Computed values

Q: What does r2SCAN meta-GGA give for interstitial H near the interface of SiO2 on the polar faces of GaN (1.5 Å into the amorphous SiO2 from interface 1, the Ga face, (0001), of GaN against SiO2, bonded to 1 O at charge +1, bonded to 1 Ga at charge -1) (remark: one site in one model; a metastable level in HSE06; the H stays a proton, with its electrons on the stack's own atoms; the same calculation in HSE06 missed its lab check)?
A: The thermodynamic charge-state transition energy (+1/0) from the valence band top of GaN is 2.28 eV and the thermodynamic charge-state transition energy (0/-1) from the valence band top of GaN is 1.48 eV.

Q: What does HISS give for nitrogen vacancy (V_N) in the vicinity of the Si₃N₄/GaN(11̄00) interface (distance to interface 2 = 1.3 Å, in a-Si₃N₄, Si coordination number 3) (remark: one site in one model; a metastable level in HSE06; not converged with the cell's size; the same calculation in HSE06 missed its lab check)?
A: The thermodynamic charge-state transition energy (0/-1) from the valence band top of GaN is 4.02 eV.